We ran r2SCAN+rVV10 on a Pca2_1 ZrO$_2$(111) ferroelectric capacitor with Si-terminated CoSi$_2$(111) electrodes under short-circuit boundary conditions (6 cation planes thick, fluorite-type CoSi2 strained to fit the film, abrupt single-domain model, polarization counted from cubic fluorite, planes counted from the interface that the polarization points away from) (remark: not checked against measurements) and found that its mean cation Bader charge in cation plane 1 is 2.60 e, its mean cation Bader charge in cation plane 2 is 2.68 e, its mean cation Bader charge in cation plane 3 is 2.68 e, its mean cation Bader charge in cation plane 4 is 2.68 e, its mean cation Bader charge in cation plane 5 is 2.68 e and its mean cation Bader charge in cation plane 6 is 2.54 e.

When Cl-atom loss on electron ionization of gaseous Al(SiCl$_3$)Cl$_2$ (products: Al(SiCl$_3$)Cl⁺ + Cl + 2 e⁻) is calculated with CCSD(T)//ωB97X-D3(BJ) (remark: not checked against measurements), the thermochemical threshold energy at 0 K is 12.13 eV.